Compound; Space group; Case; Theory; Remark; Result; observed
ordered Cd0.75Hg0.25S; Cmmm, No. 65; fixed Mg3HgS4 cell; PBEsol; without LO-TO splitting; ω_max(Γ) 303 cm-1; -
TaNbCo3Cu; R3m; -; HSE06; without LO-TO splitting; ω_max(Γ) 412 cm-1; -
ZnSe; R3m, No. 160; -; r2SCAN; -; "lowest q = 0 optical phonon frequency ν_opt (minus sign if imaginary) 33.35 cm-1; mean high-frequency relative permittivity 6.369; orientationally averaged refractive index in the long-wavelength limit 2.524"; "ZnSe (F-43m): refractive index 2.4 (at 2500 nm); ZnSe (phase not stated): electronic permittivity 5.9 (optical dielectric constant)"
HgAg2SiS4; I-42m, No. 121; -; HSE06; -; computed band-gap energy 1.5 eV; -
NiCu5; P-6m2, No. 187; -; HSE06; -; density of states within about 0.2 eV of the Fermi energy 0.300 states/eV per atom; -
ScAsS2; P1, No. 1; -; PBEsol; -; computed Eg^dir 1.171 eV; -
galena (PbS); Fm-3m, No. 225; -1% (111) biaxial strain; r2SCAN; -; lowest q = 0 optical phonon frequency ν_opt (minus sign if imaginary) 35.51 cm-1; -
TiSiC2; P3m1, No. 156; -; r2SCAN; -; formation energy from the elements -0.3 eV per atom; -
Fr2KYI6; Fm-3m; -; SCAN+rVV10; -; formation energy from the elements -1.9 eV per atom; -
RhAl3; Cmcm, No. 63; fixed AgAl3 cell; LDA; -; density of states within about 0.2 eV of the Fermi energy 0.437 states/eV per atom; -
Pd3Ag; Cmmm, No. 65; -; LDA; -; "density of states within about 0.2 eV of the Fermi energy 1.114 states/eV per atom; mean Fermi speed 3.397 10⁵ m/s"; -
AgMnInS3; P1; +2% biaxial strain in the (001) plane, other dimensions held; PBEsol; -; "average nearest-neighbor distance 2.413 Å; shortest S nearest-neighbour distance 2.349 Å; longest center-to-vertex distance in the S coordination polyhedron 2.566 Å"; -